We ran DFT-r2SCAN on hexagonal GaAl<sub>2</sub>N<sub>3</sub> (P6<sub>3</sub>mc, no. 186) (remark: doubtful: it includes the strain energy of another functional's geometry) and found that its E − E(P3m1 order, 17% unlike pairs) is 0.450 meV/atom.
When rhombohedral ScIn<sub>2</sub>AlO<sub>6</sub> (R3, no. 146) is calculated with DFT-PBEsol (remark: doubtful), the directionally averaged hole effective mass (harmonic mean) is 2.193 m0.
We ran DFT-PBEsol on orthorhombic WPtPd (Imm2, no. 44) and found that its longest center-to-vertex distance in the W coordination polyhedron is 2.768 Å.
When orthorhombic W<sub>3</sub>Re (Immm, no. 71) (+4.5% axial strain along [001] at fixed cross-section) is calculated with MACE-MPA-0 (machine-learned potential), the lowest optical phonon frequency at Γ (imaginary shown as negative) is 72.28 cm⁻¹.
When orthorhombic GeBi<sub>2</sub>SeTe<sub>3</sub> (Imm2, no. 44) is calculated with DFT-PBEsol, the average volume per atom is 32 Å³ per atom.
When rhombohedral Mg<sub>2</sub>Zn<sub>3</sub>S<sub>4</sub>Se (R3m, no. 160) (under uniaxial strain of +1.5% in the [11-20] direction) is calculated with DFT-PBE, the average volume per atom is 22 Å³ per atom.
When tetragonal Pb<sub>2</sub>ZrHfO<sub>6</sub> (P4mm, no. 99) is calculated with revTPSS, the directionally averaged hole effective mass (harmonic mean) is 0.551 m0.
When rhombohedral LiBiO<sub>3</sub> (R-3, no. 148) is calculated with DFT-r2SCAN, the m<sub>e</sub>* is 0.39 m0.
When orthorhombic HfTi<sub>4</sub>N<sub>5</sub> (Immm, no. 71) is calculated with GFN1-xTB (tight binding), the average volume per atom is 9 Å³ per atom.
When CuZnAs (F-43m) (-2% biaxial strain in the (001) plane) is calculated with PET-MAD-S 1.6 (machine-learned potential), the strain-induced change in total energy is 2.164 meV/atom and the mean biaxial stress (tension positive) is -1.129 GPa.
When HfNbGe2O8 (I-4m2) is calculated with DFT-PBE, the crystal density is 6.347 g cm⁻³, the mean nearest-neighbor separation is 1.840 Å, the a-axis length is 6.727 Å, the c-axis length is 6.297 Å and the average of the 8 shortest interatomic distances from the Nb site is 2.182 Å.
When trigonal GaAlN<sub>2</sub> (P3m1, no. 156) ((0001) plane strained biaxially by +2%, remaining dimensions unchanged) is calculated with GLLB-SC, the directionally averaged hole effective mass (harmonic mean) is 0.629 m0.
When a 2D slab of ScSbSe<sub>3</sub> is calculated with DFT-r2SCAN, the E<sub>vac</sub> − E<sub>CBM</sub> is 4.9 eV.
When trigonal Na<sub>2</sub>LiClBr<sub>2</sub> (P3m1, no. 156) is calculated with DFT-PBEsol, the m<sub>e</sub>* is 0.35 m0.
We ran DFT-r2SCAN on Hf3TiN4 (Cmmm) (-1% biaxial strain in the (100) plane) and found that its a-axis length is 6.335 Å, its cell length b is 8.827 Å, its c-axis length is 3.127 Å, its crystal density is 12.14 g cm⁻³, its mean nearest-neighbor separation is 2.204 Å and its minimum first-shell distance around Hf is 2.207 Å.
We ran DFT-PBE on cubic DyPtBi (F-43m, no. 216) (-1.5% isotropic strain within the (001) plane) and found that its mean biaxial stress (tension positive) is -2.035 GPa.
When a 2D slab of SnSe (biaxial in-plane strain ε = +0.75%) is calculated with DFT-PBE, the strain-induced change in total energy is 0.569 meV/atom and the average in-plane stress (tensile positive) is 0.353 N/m.
When monoclinic ZrSi<sub>5</sub>C<sub>2</sub>Ge<sub>4</sub> (Pm, no. 6) is calculated with PET-MAD-S 1.6 (machine-learned potential), the G<sub>VRH</sub> is 46.37 GPa and the modulus of elasticity (Hill average) is 119.0 GPa.
We ran DFT-PBEsol on B2 TiRu (Pm-3m) (at 6 GPa) (remark: without LO-TO splitting) and found that its highest phonon wavenumber at q = 0 (without LO–TO splitting) is 244 cm⁻¹.
When tetragonal NaAs (P4/mmm, no. 123) is calculated with DFT-PBE, the average DOS within approximately ±0.2 eV of the Fermi level is 0.293 states/eV per atom and the average electron speed at the Fermi level is 11.07 10⁵ m/s.
We ran PET-OMat-S (machine-learned potential) on rhombohedral ZrSiC<sub>2</sub> (R3m, no. 160) ((0001) plane strained biaxially by +4.5%, remaining dimensions unchanged) (remark: without LO-TO splitting) and found that its highest phonon wavenumber at q = 0 (without LO–TO splitting) is 683 cm⁻¹.
When trigonal Ga<sub>5</sub>Al<sub>3</sub>S<sub>8</sub> (P3m1, no. 156) is calculated with PET-OMat-S+D3(BJ) (machine-learned potential), the lowest optical phonon frequency at Γ (imaginary shown as negative) is 17.52 cm⁻¹.
When rhombohedral InGa<sub>4</sub>Sb<sub>5</sub> (R3m, no. 160) (+1% isotropic strain within the (0001) plane) is calculated with DFT-PBEsol, the c-axis length is 53.39 Å, the crystal density is 5.516 g cm⁻³, the mean nearest-neighbor separation is 2.666 Å, the minimum first-shell distance around Ga is 2.645 Å, the longest center-to-vertex distance in the Ga coordination polyhedron is 2.688 Å and the strain perpendicular to the (0001) plane is -0.606 %.
We ran DFT-PBEsol on orthorhombic TaW<sub>2</sub> (Fmmm, no. 69) (under uniaxial strain of +1% in the [100] direction) and found that its a-axis length is 3.216 Å, its cell length b is 4.518 Å, its c-axis length is 13.47 Å, its crystal density is 18.62 g cm⁻³, its mean nearest-neighbor separation is 2.733 Å and its minimum first-shell distance around Ta is 2.773 Å.